First-principles data

r2SCAN+U+rVV10 predicts that In$_{2}$CrCl$_{2}$F$_{2}$ in P-1, triclinic has an electron mass within layers of 0.81 m_e, an electron density of states mass of 1.4 m_e, an effective density of conduction states at 300 K of 4.1e+19 per cm³, a distance to the next conduction band of its spin of 0.32 eV, a hole mass of 16 m_e and a hole mass within layers of 12 m_e. r2SCAN+rVV10 predicts that ZrSnS$_{4}$ in C2/m, monoclinic has an electron mass within layers of 0.34 m_e, an electron density of states mass of 1.0 m_e, an effective density of conduction states at 300 K of 2.5e+19 per cm³, a distance to the next conduction band of 1.70 eV, a hole mass of 0.87 m_e and a hole mass within layers of 2.8 m_e. r2SCAN+rVV10 predicts that LiTeO$_{2}$Cl in P2$_{1}$/m, monoclinic has an electron mass within layers of 0.75 m_e, an electron density of states mass of 2.9 m_e, an effective density of conduction states at 300 K of 1.2e+20 per cm³, a distance to the next conduction band of 0.38 eV, a hole mass of 1.8 m_e and a hole mass within layers of 1.9 m_e. r2SCAN+rVV10 gives C$_{7}$H$_{6}$N$_{4}$NiS$_{2}$ in P2$_{1}$/c, monoclinic an electron mass within layers of 26 m_e, an electron density of states mass of 11 m_e, an effective density of conduction states at 300 K of 9e+20 per cm³, a distance to the next conduction band of its spin of 0.08 eV, a hole mass of 5.0 m_e and a hole mass within layers of 3.4 m_e. r2SCAN+rVV10 predicts that SmB6O8[B(OH)3](OH)5 in P-1 has an electron mass within layers of 4.3 m_e, an electron density of states mass of 2.8 m_e, an effective density of conduction states at 300 K of 1.2e+20 per cm³, a distance to the next conduction band of 0.04 eV, a hole mass of 10 m_e and a hole mass within layers of 6.7 m_e. r2SCAN+rVV10 predicts that NaBrF$_{6}$ in C2/m, monoclinic has an electron mass within layers of 3.9 m_e, an electron density of states mass of 9.4 m_e, an effective density of conduction states at 300 K of 7.2e+20 per cm³, a distance to the next conduction band of 0.20 eV, a hole mass of 6.1 m_e and a hole mass within layers of 6.2 m_e. DFT (r2SCAN) gives Sb3O4F in Cc an electron mass within layers of 1.1 m_e, an electron density of states mass of 1.7 m_e, an effective density of conduction states at 300 K of 5.7e+19 per cm³, a distance to the next conduction band of 0.28 eV, a hole mass of 6.0 m_e and a hole mass within layers of 4.0 m_e. r2SCAN+rVV10 gives AgVO3·H2O in Pnma an electron mass within layers of 6.2 m_e, an electron density of states mass of 15 m_e, an effective density of conduction states at 300 K of 1.5e+21 per cm³, a distance to the next conduction band of 0.00 eV, a hole mass of 15 m_e and a hole mass within layers of 13 m_e. r2SCAN+rVV10 gives ordered InSe$_{0.75}$S$_{0.25}$ in Pmn2$_{1}$, orthorhombic an electron mass within layers of 0.50 m_e, an electron density of states mass of 0.49 m_e, an effective density of conduction states at 300 K of 8.7e+18 per cm³, a distance to the next conduction band of 0.59 eV, a hole mass of 1.0 m_e and a hole mass within layers of 1.2 m_e. r2SCAN+rVV10 gives Cd$_{2}$TcBr$_{8}$ in C2/m, monoclinic an electron mass within layers of 24 m_e, an electron density of states mass of 11 m_e, an effective density of conduction states at 300 K of 8.9e+20 per cm³, a distance to the next conduction band of its spin of 0.00 eV, a hole mass of 3.0 m_e and a hole mass within layers of 8.6 m_e. r2SCAN+rVV10 gives Sb$_{2}$O$_{2}$(CO$_{3}$) in Cm, monoclinic an electron mass within layers of 0.66 m_e, an electron density of states mass of 0.64 m_e, an effective density of conduction states at 300 K of 1.3e+19 per cm³, a distance to the next conduction band of 1.91 eV, a hole mass of 1.7 m_e and a hole mass within layers of 1.5 m_e. r2SCAN+rVV10 gives CuPO3F·2H2O in P21/c an electron mass within layers of 18 m_e, an electron density of states mass of 21 m_e, an effective density of conduction states at 300 K of 2.4e+21 per cm³, a distance to the next conduction band of its spin of 0.00 eV, a hole mass of 8.1 m_e and a hole mass within layers of 5.4 m_e.